Calculated properties

Formula	Space group	Case	Method	Remark	Result
Zr2Sn	#139	in the Ta2Sn lattice	PBEsol	-	N(E) within ~0.2 eV of EF 0.809 states/eV per atom; average vF 3.431 10⁵ m/s
ZrAuCl6	#2	-	HSE06+D3(BJ)	-	N(E) within ~0.2 eV of EF 0.517 states/eV per atom
Au5Cu	#189	-	r2SCAN	-	N(E) within ~0.2 eV of EF 0.284 states/eV per atom; free-carrier plasma energy averaged over all directions 8.265 eV; intraband plasma frequency ωp (E ∥ ab) 8.299 eV; c-axis Drude plasma frequency 8.198 eV; ρ × λ (directional average) 9.003 10⁻¹⁶ Ω m²; ρλ perpendicular to the c-axis 8.816 10⁻¹⁶ Ω m²
Ca2Pd3Si	#166	-	PBEsol	-	N(E) within ~0.2 eV of EF 0.341 states/eV per atom; shear modulus (VRH average) 42.68 GPa; Young's modulus (Voigt–Reuss–Hill average) 113.1 GPa; elastic stiffness c11 183.3 GPa; elastic stiffness c12 65.56 GPa; elastic stiffness c13 68.86 GPa
Sn2SiC	P3m1	-	LDA	-	N(E) within ~0.2 eV of EF 0.189 states/eV per atom
ZrP2	#191	in the ZrGa2 lattice	HSE06	-	N(E) within ~0.2 eV of EF 0.460 states/eV per atom; average vF 8.691 10⁵ m/s
NiCu	#38	-	r2SCAN+rVV10	-	N(E) within ~0.2 eV of EF 0.933 states/eV per atom; near-EF spin polarization -61.62 %; largest atomic spin magnetic moment 0.520 μ_B
TaNbMoNi	#216	in the TaNbMoRh lattice	r2SCAN	-	N(E) within ~0.2 eV of EF 1.057 states/eV per atom; average vF 2.953 10⁵ m/s; near-EF spin polarization -11.10 %; largest atomic spin magnetic moment 0.571 μ_B; free-carrier plasma energy averaged over all directions 4.625 eV; ρ × λ (directional average) 8.911 10⁻¹⁶ Ω m²
Ti2Ta2Ru	#139	in the Ti2Mo2Ru lattice	r2SCAN	-	N(E) within ~0.2 eV of EF 1.039 states/eV per atom
IrCuGa4	#123	-	PBEsol	-	N(E) within ~0.2 eV of EF 0.451 states/eV per atom; shear modulus (VRH average) 24.29 GPa; Young's modulus (Voigt–Reuss–Hill average) 68.04 GPa; elastic stiffness c11 144.1 GPa; elastic stiffness c12 85.92 GPa; elastic stiffness c13 107.1 GPa
SnVAsO6	P312	-	PBEsol+SOC	not the ground state	N(E) within ~0.2 eV of EF 0.463 states/eV per atom; largest atomic spin magnetic moment 1.599 μ_B; maximum absolute m_orb over all atomic sites 0.030 μ_B
ReIr5	#65	(001) plane strained biaxially by +3%, remaining dimensions unchanged	LDA	-	N(E) within ~0.2 eV of EF 0.841 states/eV per atom; E_strained − E_unstrained 64.52 meV atom⁻¹; average in-plane normal stress (+ tensile, − compressive) 23.03 GPa
Ti	#70	-	LDA	-	N(E) within ~0.2 eV of EF 2.121 states/eV per atom; average vF 2.328 10⁵ m/s
Sr6AlFeO2	#225	under uniaxial strain of -1.5% in the [111] direction	PBEsol+SOC	-	N(E) within ~0.2 eV of EF 1.089 states/eV per atom; largest atomic spin magnetic moment 2.723 μ_B; maximum absolute m_orb over all atomic sites 0.184 μ_B
TaVNi6	#65	-	HISS	-	N(E) within ~0.2 eV of EF 0.295 states/eV per atom
TiNb5Sb2	#115	-	r2SCAN+SOC	-	N(E) within ~0.2 eV of EF 0.918 states/eV per atom